First-principles data

With r2SCAN (on a learned potential's structure, coarse mesh), we obtain for a (10-13) grain boundary in Ru with S for its roomy atom a segregation energy per defect of -0.789 eV and a boundary energy of 0.329 J/m².
With PET-MAD (a learned potential), we obtain for a Σ5(210) grain boundary in Cu with S in hole 1 and its roomy atom taken out and its tight atom taken out a segregation energy per defect of -1.13 eV and an excess volume of 1.75 Å.
With PET-MAD (a learned potential), we obtain for a Σ13(134) grain boundary in Cu with its roomy atom taken out a segregation energy per defect of -0.0120 eV and an excess volume of 0.594 Å.
With PET-MAD (a learned potential), we obtain for a Σ3(112) grain boundary in Cu with O in hole 1 a segregation energy per defect of -0.815 eV, a boundary energy of -0.179 J/m² and an excess volume of 0.556 Å.
Calculations on a 2-fold supercell of the Σ5(210) copper grain boundary with carbon segregated to interstitial position 2 and the host atom at the spacious site removed with PET-MAD (a learned potential) yield a segregation energy per defect of -0.208 eV, a boundary energy of 1.40 J/m² and an excess volume of 0.856 Å.
Calculations on the Σ13(510) boundary of Mo with S segregated to the spacious substitutional site and the compact lattice site left vacant with PET-MAD (a learned potential) yield a segregation energy per defect of -2.27 eV and an excess volume of 0.678 Å.